DFT results

amorphous InGaZnO4 of low density (5.53 g/cm³), Zn atom (bonded to 4 O and 1 H; to 5 O without the defect; 1.77 Å from the defect) at an O vacancy holding one H (charge +1; as H on metal; the missing O was bonded to 1 In, 1 Ga and 1 Zn; nearest metals Ga at 1.7 Å, Zn at 2.0 Å, In at 2.3 Å, Ga at 2.8 Å and Ga at 3.3 Å) by r2SCAN meta-GGA (remark: such values missed their lab check; a learned potential made the glass; includes a lasting rearrangement of the glass) -> ⁶⁷Zn C_Q 18.0 MHz, electric field gradient asymmetry parameter 0.33